First-principles data

Tl2PdF6 (Fm-3m) was studied in r2SCAN+rVV10, where its net spin moment equals 0.0 μB per atom. Within the Boltzmann equation for a metal (on r2SCAN's electron-phonon coupling, with PBEsol's spin-orbit correction), Hf3SiC (#63) is found to have an electronic mean free path ℓ at T = 300 K from r²SCAN, with any spin–orbit coupling correction included of 5.2 nm, a phonon-limited electrical resistivity at 300 K of 29.83 μΩ-cm, a r2SCAN square-wire resistivity ρ (w = 8 nm, T = 300 K, any SOC correction included) of 24.6 μΩ-cm, a Drude relaxation time at 300 K (r2SCAN, with any spin-orbit correction) of 10.2 fs, a resistivity anisotropy ρ_max/ρ_min (r2SCAN, with any spin-orbit correction) of 2.68 and a phonon-limited resistivity at 300 K along the most conductive direction (r2SCAN, with any spin-orbit correction) of 17.44 μΩ-cm. MgBeS2 (#122) was studied in Boltzmann equation in r2SCAN, where its relative coherence contribution to the lattice thermal conductivity at 300 K (BTE, r2SCAN) equals 1.02 %, its r2SCAN Boltzmann-transport lattice thermal conductivity anisotropy (highest/lowest direction) at 300 K equals 1.19, its κ_lat along the lowest-conductivity axis (T = 300 K, BTE, r²SCAN) equals 21.45 W m-1 K-1, its r2SCAN BTE mode-averaged phonon linewidth normalized by frequency at 300 K equals 0.60 %, its directionally averaged lattice thermal conductivity κL at 300 K from the r2SCAN phonon BTE equals 24.16 W m-1 K-1 and its direction-averaged κL (r2SCAN, 300 K, 20 nm grains) equals 6.3 W m-1 K-1. BiMg2O4 (#227) was studied in HSE06 (remark: with a line 86% as strong at 365 cm⁻¹), where its frequency ω of the mode with the highest IR intensity at the HSE06 level equals 466 cm-1. Zr4Co4Ge7 (#139) was studied in r²SCAN, where its theoretical energy gap equals 0.0 eV. Within r2SCAN+DMFT at 600 K with a fixed double counting, MnCuGa (P63/mmc) is found to have a relative resistivity variation (assumed scattering rate 1/τ → 0.1/τ) of 0.00 %, a S²σ (paramagnetic, DMFT, T = 600 K) of 0.5 μW/(cm K²) and a κel (DMFT, PM phase, T = 600 K) of 8.1 W m-1 K-1. The (1 1 2) facet of PrZn2Ga2 (#139) was studied in r²SCAN, where its surface formation energy equals 1.2 J m⁻². BeZnSi2As4 (#82) was studied in AMSET without the carriers' screening of phonons (r2SCAN's bands fitted to HSE06's, with spin-orbit coupling), where its AMSET-calculated electron mobility μe at 600 K equals 224 cm2/V·s, its maximum n-type power factor at 600 K (AMSET) equals 61.4 μW/(cm K²), its n-type Seebeck coefficient S (10¹⁹ cm⁻³, 600 K, AMSET) equals -394 uV/K, its maximum n-type thermoelectric figure of merit at 600 K for an assumed κL equals 1.75, its second-best-axis μn at 600 K computed with AMSET equals 211 cm2/V·s and its polar optical phonon scattering rate of electrons in the pure crystal at 600 K equals 18.0 per ps.